Calculated properties

* Ag(111) (clean surface), surface Ag atom (bonded to 9 Ag, and to Cl of the adsorbate; level with the adsorbate-free surface's top heavy atom; one of 7 alike) beside the adsorbed product of the step MoCl5 → MoCl4* + Cl*, θ = 0.87 nm⁻²: PBEsol ΔSCF on r2SCAN+rVV10 geometries (remark: its lab check passed, but had no case like this; may be in another magnetic state; the product may have lower forms) Ag 3d5/2 core-level binding energy relative to E$_{F}$ (calibrated against one experimental peak) 367.34 eV, Ag 3d5/2 binding energy shift relative to the substrate peak -0.97 eV